formula  space group  case  functional  result
La8Sb3SnTe4  No. 166  neutral Te vacancy (site 1 of 2), 32-atom cell  r²SCAN+D3(BJ)-ATM  D(E) averaged from about 0.4 eV below to about 0.4 eV above E_F 0.482 states/eV per atom
Fe3NiPt2(010) surface  No. 12  7.9 Å film  hybrid DFT (HSE06)  work function 4.32 eV
MgSbZr  -  (100) thin film, about 11 Å thick (on the ordered crystal's own axes), with In for the outermost Mg  vdW-DF3-opt2  work function 4.16 eV
LiBH4  Ama2  Zn substituting for B, 1 in 8  DFT (LDA)  M_tot per cell 1 μ_B; highest spin moment of any atom 0.218 μ_B